Computed values

We ran ωB97X-D3(BJ) on gaseous RuBr(CO)3⁻ (singlet, anion of: bromotricarbonylruthenium) and found that its largest ∠C–Ru–C is 143 deg.